First-principles data

| compound | symmetry | system | method | remark | result | expt. |
|---|---|---|---|---|---|---|
| wurtzite indium monoarsenide | - | +1.5% biaxial strain in the (0001) plane | PET-OMAD-S (machine-learned potential) | - | lowest optical phonon frequency at Γ (imaginary shown as negative) 39.09 1/cm | - |
| LaBiGa₂O₆ | P4/mmm | - | DFT-PBE | - | formation energy -1.97 eV per atom | - |
| Cs2Pb2H3Br3 | Pmm2 | - | SevenNet-l3i5 (machine-learned potential) | doubtful: it relaxed to a cell whose proportions differ from the given one's by over 8%; without LO-TO splitting | highest-frequency Γ mode without LO–TO splitting 769 1/cm | - |
| zirconium(IV) silicate | P2₁ | - | DFT-PBEsol | - | theoretical density 5.084 g/cc; nearest-neighbor distance averaged over all atoms 1.787 Å; a 5.000 Å; b-axis lattice constant 4.803 Å; unit cell dimension c 5.028 Å; cell angle beta (conventional cell) 97.35 ° | ZrSiO4 (zircon, I41/amd): density 4.6 g/cm³ (natural zircon sand grains) |
| 1T-titanium(IV) selenide | - | +2% biaxial strain in the (0001) plane | rev-vdW-DF2 | - | average electron speed at the Fermi level 3.271 10⁵ m/s; energy relative to the unstrained structure 6.641 meV atom⁻¹; average in-plane normal stress (+ tensile, − compressive) 2.581 GPa | - |
| KFeSe2 | C2/c | +3% biaxial strain in the (001) plane | PET-OMat-S (machine-learned potential) | not the ground state | volume per atom 29.4 A^3/atom | - |
| ordered AlSe₀.₇₅S₀.₂₅ | P3m1 | - | DFT (LDA) | - | electron band mass 0.52 m_0 | - |
| zirconium disulphide | Pca2₁ | - | DFT-PBEsol | - | volume per atom 19.4 A^3/atom | - |